Computed values

| Crystal | Space group | System | Method | Optical gap (first bright exciton, based on the HSE06 fundamental gap) [eV] |
|---|---|---|---|---|
| ZrNF | P21/c, No. 14 | gap: HSE06 | the Bethe-Salpeter equation (on r2SCAN's bands, from HSE06's gap) | 3.34 |
| ScAlO3 perovskite | Pnma, No. 62 | gap: HSE06 | the Bethe-Salpeter equation (on r2SCAN's bands, from HSE06's gap) | 5.97 |
| BaV2O6 | P-31m, No. 162 | gap: HSE06 | the Bethe-Salpeter equation (on r2SCAN's bands, from HSE06's gap) | 2.58 |